{"formula": "a-InGaZnO4 (cooling rate 3 K/ps)", "case": "In atom (bonded to 5 O and 1 H; to 6 O without the defect; 1.96 Å from the defect) at an O vacancy holding two H (charge +2; as one H on metal and a hydroxyl; the missing O was bonded to 2 In and 1 Zn; nearest metals In at 2.1 Å, Zn at 2.1 Å, In at 2.2 Å, Ga at 2.9 Å and Zn at 3.4 Å)", "xc": "LAK on r²SCAN geometries", "remark": "such values missed their lab check, which had only other elements; a learned potential made the glass; the sign means little, as η is near 1", "¹¹⁵In quadrupole coupling C_Q (eQV_zz/h) [MHz]": 176}